Computed values

At the GGA-PBEsol level, HfSi₂ (space group C2/c) shows a DOS within ~0.4 eV of E_F of 0.264 states/eV per atom.

At the r²SCAN level, Mo₃Ta₃Hf₂C₈ (space group P1) shows a DOS within ~0.4 eV of E_F of 0.285 states/eV per atom.

According to GGA-PBEsol, a neutral Pd vacancy defect in PdMg₁₁Ca (space group C2/m) (simulation box of 52 atoms) has a DOS within ~0.4 eV of E_F of 0.494 states/eV per atom.

According to GGA-PBEsol, Al substituting for Pt (next to 3 Pt and 3 Te) in mitrofanovite Pt3Te4 (space group R-3m) (1 in 12) has a DOS within ~0.4 eV of E_F of 0.378 states/eV per atom.

At the GGA-PBEsol level, a neutral N interstitial in InZn₄Ba₂Ge₃ (space group P4̄m2) (simulation box of 30 atoms) shows a DOS within ~0.4 eV of E_F of 0.306 states/eV per atom.

According to BEEF-vdW, Ti₂Ta₅C₇ (space group R3̄m) has a DOS within ~0.4 eV of E_F of 0.305 states/eV per atom.

According to optB88-vdW, TaHf (space group Pm3̄m) has a DOS within ~0.4 eV of E_F of 1.696 states/eV per atom.

At the optB86b-vdW level, SnGaRu₂Sc₄ (space group R3̄m) shows a DOS within ~0.4 eV of E_F of 0.528 states/eV per atom.